DFT results

When a neutral vacancy on the Te sublattice (V_Te) in monoclinic LaTeO₄F (#12) (28-atom cell, from the pure elements) is calculated with r²SCAN+D4 (remark: doubtful: it includes the strain energy of another functional's geometry), the defect formation enthalpy ΔH_f is 6.40 eV.
When tetragonal magnesium sulfide (MgS) (#136) is calculated with SOGGA, the single-crystal elastic constant C11 is 46.19 GPa, the single-crystal elastic constant C12 is 54.04 GPa, the single-crystal elastic constant C13 is 50.26 GPa, the single-crystal elastic constant C33 is 94.97 GPa and the single-crystal elastic constant C44 is 15.21 GPa.
When a neutral O interstitial in PtZn3 (Pm-3m) (32-atom cell, Pt-rich) is calculated with DFT-HSE06 (remark: doubtful: it includes the strain energy of another functional's geometry), the defect formation enthalpy ΔH_f is -1.16 eV.
When the (100) surface of SrMgAg (P4/nmm) (9.1 Å film) is calculated with DFT-PBEsol, the workfunction is 3.04 eV.
When the (010) facet of monoclinic Fr₂Zn₂Te₃ (#12) (8.9 Å film) is calculated with mBEEF (remark: doubtful: the cells may differ in a second way, such as a distortion that only some of them made, so their differences needn't come from the stated change), the ionization potential (IP) is 4.73 eV.
We ran DFT-PBEsol on the (101) facet of tetragonal BaIr₂B₂ (#139) (7.4 Å film) and found that its DOS near E_F (about ±0.2 eV) is 0.474 states/eV per atom.
When MgBi2Te4 (R-3m) is calculated with rVV10, the single-crystal elastic constant C13 is 24.35 GPa, the single-crystal elastic constant C33 is 45.44 GPa, the single-crystal elastic constant C44 is 21.34 GPa and the Poisson's ratio (Voigt–Reuss–Hill average) is 0.276.
When a two-dimensional (2D) nanosheet of monoclinic TaSnPt₂Se₈ (#6) (1 layer) is calculated with optPBE-vdW, the formation energy per atom is -0.36 eV/atom.
When a neutral vacancy on the Au sublattice (V_Au) (5-fold site) in tetragonal La₂AgAu₃Sn₄ (#115) (30-atom cell, from the pure elements) is calculated with optPBE-vdW (remark: doubtful: it includes the strain energy of another functional's geometry), the defect formation enthalpy ΔH_f is 0.28 eV.
When hexagonal Mn₄AlSnC₂ (#187) is calculated with DFT-PBEsol (remark: not the ground state), the DOS near E_F (about ±0.2 eV) is 0.674 states/eV per atom, the spin polarization near the Fermi level is -24.23 %, the Voigt–Reuss–Hill shear modulus is 88.24 GPa, the isotropic Young's modulus in the Voigt–Reuss–Hill (VRH) scheme is 225.0 GPa, the single-crystal elastic constant C11 is 291.8 GPa and the single-crystal elastic constant C12 is 114.4 GPa.
We ran r²SCAN+rVV10+SOC on Pd substituting for Si (Pd_Si) in tetragonal ditantalum silicide (Ta₂Si) (#140) (1 in 8) and found that its substitution energy E_sub is 1.50 eV.
We ran OFR2 on a neutral Mo vacancy in MoPt9Cu2 (P4/mmm) (48-atom cell, from the pure elements) (remark: doubtful: it includes the strain energy of another functional's geometry) and found that its defect formation enthalpy ΔH_f is 1.42 eV.
We ran DFT-PBEsol on orthorhombic Cd₃Se₂S (#22) (remark: doubtful: it relaxed to a cell whose proportions differ from the given one's by over 8%) and found that its calculated energy band gap is 0.60 eV.
We ran DFT-HSE06 on monoclinic Sc₂Co₂Si (#15) and found that its calculated energy band gap is 0.00 eV.
We ran DFT-PBEsol on the (101) surface of Zr4NiCu (P4/mcc) (6.0 Å film) and found that its calculated energy band gap is 0.00 eV.
We ran DFT-HSE06 on a neutral vacancy on the N sublattice (V_N) (next to 1 Al and 3 Ga) in trigonal GaAl₃N₃As (#156) (32-atom cell) and found that its DOS near E_F (about ±0.4 eV) is 0.105 states/eV per atom.
We ran HSE03 on the (112̄0) facet of hexagonal ScZrSnC (#187) (6.7 Å film) and found that its calculated energy band gap is 0.00 eV.
We ran DFT-PBEsol on a neutral S vacancy (next to 6 Mg) in MgSnS2 (Pmmm) (24-atom cell) and found that its DOS near E_F (about ±0.4 eV) is 0.098 states/eV per atom.
We ran AM05 on a neutral vacancy on the Cl sublattice (V_Cl) in rhombohedral Li₂TlBiCl₆ (#148) (30-atom cell) and found that its total magnetization of the cell is 1 μ_B and its maximum spin magnetic moment on a single atom is 0.700 μ_B.
We ran DFT-r2SCAN on the (001) surface of K2TlVSe4 (I-42m) (11.4 Å film) and found that its calculated energy band gap is 1.16 eV.
We ran MACE-MPA-0 (machine-learned potential) on the (010) facet of orthorhombic TiW₂NbO₈ (#44) (10.3 Å film) and found that its surface energy is 0.74 J m⁻².
When orthorhombic SrCu₂O₃ (#65) is calculated with OFR2, the DOS near E_F (about ±0.4 eV) is 0.309 states/eV per atom.
We ran r²SCAN+rVV10 on Ga substituting for Si (Ga_Si) in monoclinic Ca₃Pt₄Si₂ (#12) (1 in 6) and found that its DOS near E_F (about ±0.4 eV) is 0.451 states/eV per atom.
When the (101) facet of tetragonal TiZn (#123) (9.0 Å film) is calculated with LDA (VWN), the DOS near E_F (about ±0.2 eV) is 1.360 states/eV per atom.